Computed values

compound & symmetry & system & functional & remark & result \\
\hline
4H-CSi & - & Ta_i diffusion, q = 0, unpaired electrons: 1 & DFT-r2SCAN & this method missed its lab check & migration barrier (within the (0 0 1) plane) 1.97 eV \\
c-Si & - & P on a lattice site neighboring a H interstitial defect (P_Si–H_i) & DFT-r2SCAN & - & binding energy (positive if they attract) (P_Si(+1) + H_i(+1) → P_Si–H_i(+2)) -0.35 eV; binding energy (positive if they attract) (P_Si(+1) + H_i(-1) → P_Si–H_i(0)) 0.90 eV \\
C15 Au2Na & - & (111) face, Na termination above 3 Au & DFT-r2SCAN & - & work function 2.46 eV \\
BiHfNi & #51 & - & r2SCAN+rVV10 & - & computed layer band gap 0.00 eV \\
Ba3O6Sc2 & #139 & (001) face, O termination above Ba, from the bulk band edges & DFT-r2SCAN & - & ionization potential 4.00 eV \\
N2Ti5 & #15 & (301) face, Ti termination above Ti3N2 & DFT-r2SCAN & - & surface energy 2.62 J/m² \\
hexagonal GaN & - & S substituting for N neighboring a missing N atom (SN–VN) & DFT-HSE06 & - & net spin moment (charge +2) 0 μB; net spin moment (charge +1) 1 μB; net spin moment (charge 0) 0 μB \\
AuRuTe4 & P2/m & (001) surface, ending in Te over Au & r2SCAN+rVV10 & - & work function 5.55 eV \\
Ba2ClN & #166 & (0001) face, a half layer of Cl termination above Ba & r2SCAN+rVV10 & - & tensile surface stress averaged over directions 0.0 N/m \\
CuAu-ordered AlAs2Ga & #115 & (100) face, GaAs termination above AlAs and, on the other side, AlAs termination above GaAs & DFT-r2SCAN & - & mean surface energy 0.78 J/m²; empty surface states below conduction bottom 0.22 eV; mean tensile surface stress averaged over directions 0.6 N/m \\
Ca2MgO6Ru & #14 & (001) face, 2 O termination above MgRu & DFT-r2SCAN & - & work function 5.40 eV \\
NdTe3 & Cmcm & - & r2SCAN+rVV10 & 4f levels left out & computed layer band gap 0.00 eV \\